First-principles data

adsorbate-free amorphous HfO2, reaction [C6H5N]H* + Ru(EtCp)2 → [C6H5N]Ru(EtCp)* + EtCpH (Ru(EtCp)2 = bis(ethylcyclopentadienyl)ruthenium) at a full inhibitor layer of aniline (bound by aniline → C6H6N* + H*; 1.7 per nm²), 1.19 nm² surface unit cell, gas-phase pressure of 10 Pa
functional: transition-state theory on r²SCAN+rVV10
remark: not checked against measurements; crowded by its periodic images; one patch of a glass that a learned potential made; with estimated vibrations
lg(r_net / s⁻¹) per site, competing pathways excluded, T = 150 °C: -28.0
lg(r_net / s⁻¹) per site, competing pathways excluded, T = 250 °C: -22.8
lg(r_net / s⁻¹) per site, competing pathways excluded, T = 350 °C: -19.2

clean (100)-oriented TiN surface, reaction HfCl4 → HfCl3* + Cl* at a full inhibitor layer of pyridine (bound by pyridine → C5H4N* + ½ H2; 4.5 per nm²), 1.78 nm² surface unit cell, gas-phase pressure of 10 Pa
functional: transition-state theory on rev-vdW-DF2//r²SCAN+rVV10
remark: not checked against measurements; from a constrained structure, not a true saddle; other bonds change too; the inhibitors move aside, over an unknown barrier; the product can fall back, so it assumes a further step that takes 1 s; the top may be a constrained point on the way into the layer; the top may be too high; with estimated vibrations
lg(r_net / s⁻¹) per site, competing pathways excluded, T = 150 °C: -19.9

dried amorphous SiO2, with strained, exposed Si and 1.4 free OH per nm², bis(ethylcyclopentadienyl)ruthenium adsorbed on a full inhibitor layer of (dimethylamino)trimethylsilane (bound by SiMe3(NMe2) → SiC3H9* + C2H6N*; 0.7 per nm²), 1.45 nm² cell
functional: r²SCAN+rVV10
remark: one patch of a glass that a learned potential made; the slab has a lower form
nearest-neighbour distance from the molecule's Ru to surface H: 2.59 Å
vertical distance of the precursor's Ru above the undisturbed layer's highest heavy atom: -0.5 Å
Bader charge of the adsorbate: 0.06 e